## Ag2VPO6 (C2/m), +1% biaxial strain in the (010) plane
r2SCAN results
strain-induced change in total energy: 0.986 meV per atom
half-trace of the in-plane stress tensor (compression negative): 1.264 GPa

## gamma′-gallium monoselenide, biaxial ε_∥ = -4.5%, (0001) plane
PET-OMat-S+D3(BJ) (machine-learned potential) results
strain-induced change in total energy: 39.01 meV per atom
half-trace of the in-plane stress tensor (compression negative): -6.118 GPa

## Be2SnSiAs4 (I-4), +0.8% biaxial strain in the (110) plane
PET-OMat-S (machine-learned potential) results
strain-induced change in total energy: 1.303 meV per atom
half-trace of the in-plane stress tensor (compression negative): 1.208 GPa

## L12 PtNi3, biaxial ε_∥ = +1.5%, (001) plane
MEAM (force field) results
strain-induced change in total energy: 4.163 meV per atom
half-trace of the in-plane stress tensor (compression negative): 3.650 GPa

## beta-wolfram, uniaxial [110] strain of +1%, laterally clamped
EAM (force field) results
strain-induced change in total energy: 1.392 meV per atom
uniaxial normal stress (compression negative): 2.974 GPa

## platinous sulfide (P4_2/m), biaxial ε_∥ = -1.5%, (001) plane
LDA results
strain-induced change in total energy: 6.216 meV per atom
half-trace of the in-plane stress tensor (compression negative): -4.063 GPa

## MgLa2GeO6 (R-3), +3% uniaxial strain along [11-20]
MS-PBEl results
strain-induced change in total energy: 6.495 meV per atom
uniaxial normal stress (compression negative): 6.343 GPa

## 1T-stannic selenide (P-3m1), ε_[11-20] = +3%, uniaxial
PET-OMat-S+D3(BJ) (machine-learned potential) results
remark: doubtful: it relaxed to a cell whose proportions differ from the given one's by over 8%
strain-induced change in total energy: 4.067 meV per atom
uniaxial normal stress (compression negative): 1.832 GPa

## body-centered cubic molybdenum, ε_[001] = -3%, uniaxial
PET-MAD-S 1.6 (machine-learned potential) results
strain-induced change in total energy: 11.99 meV per atom
uniaxial normal stress (compression negative): -8.249 GPa

## carbon (R-3m), [1-100]–[0001] shear strain: +1.2%
vdW-DF3-opt1 results
remark: doubtful: the cell may not be fully relaxed
strain-induced change in total energy: -0.052 meV per atom
shear stress component: -0.091 GPa

## ordered CdS0.25Se0.25Te0.5 (R3m), biaxial ε_∥ = +0.5%, (0001) plane
PET-MAD-S 1.6 (machine-learned potential) results
strain-induced change in total energy: 0.358 meV per atom
half-trace of the in-plane stress tensor (compression negative): 0.371 GPa

## strontium orthogermanate (I4/mmm), biaxial ε_∥ = +2%, (001) plane
r2SCAN results
strain-induced change in total energy: 7.265 meV per atom
half-trace of the in-plane stress tensor (compression negative): 4.299 GPa

## wurtzite-derived Mg2PN3, biaxial ε_∥ = -2%, (100) plane
TM results
strain-induced change in total energy: 7.702 meV per atom
half-trace of the in-plane stress tensor (compression negative): -5.512 GPa

## CdZn6S7 (R3m), [11-20]–[0001] shear strain: +5.4%
PET-OMat-S (machine-learned potential) results
strain-induced change in total energy: 5.071 meV per atom
shear stress component: 1.397 GPa

## Sn3S2Se4 (P-3m1), biaxial ε_∥ = +3%, (0001) plane
PET-OMAD-S+D3(BJ) (machine-learned potential) results
remark: doubtful: it relaxed to a cell whose proportions differ from the given one's by over 8%
strain-induced change in total energy: 11.66 meV per atom
half-trace of the in-plane stress tensor (compression negative): 2.601 GPa

## silicon monophosphide (P-3m1), biaxial ε_∥ = -1%, (0001) plane
r2SCAN+D3(BJ) results
strain-induced change in total energy: 2.777 meV per atom
half-trace of the in-plane stress tensor (compression negative): -2.177 GPa